Task: estimate the r²SCAN result for Ta5Rh (space group No. 65) (uniaxial strain ∥ [100]: +1%).
Answer: density of states within about 0.2 eV of the Fermi energy 0.688 states/eV per atom, ΔE vs. the undeformed cell 0.793 meV per atom and uniaxial stress (tension positive) 1.592 GPa

Task: estimate the DD-r2SCANH result for LiTiRhGe (space group No. 216).
Answer: calculated bandgap energy 1.62 eV